PBE run on Sc2CaSnO6 [R3] finished: cell parameter a = 5.499 Å, c lattice constant = 14.68 Å
PBEsol run on In2BAlN4 [I-4], Cd substituting for In (site 2 of 2), 1 in 10 finished: cell parameter a = 4.583 Å, c lattice constant = 8.457 Å, mean dopant–neighbour distance over the 4 closest atoms = 2.248 Å, volume change per atom = 0.009 %